Simulation summary

| Formula | System | Method | Effective coordination number of tantalum | Average bond distance of Ta to its bonded neighbors [Å] | Effective coordination number of hafnium | Average bond distance of Hf to its bonded neighbors [Å] | Effective coordination number of barium | Average bond distance of Ba to its bonded neighbors [Å] |
|---|---|---|---|---|---|---|---|---|
| (Ba, Ta):HfO2, antipolar orthorhombic Pbca, Ba/(all cations) = 6.25%, Ta/(all cations) = 12.5% | stress-free, one quasi-random Hf26Ta4Ba2O64 cell | r2SCAN+rVV10 | 6.4 | 2.039 | 6.7 | 2.137 | 6.9 | 2.505 |